Calculations on orthorhombic MoWSi4 in Cmmm with r2SCAN yield a density of states within about 0.4 eV of the Fermi level of 0.098 states/eV per atom.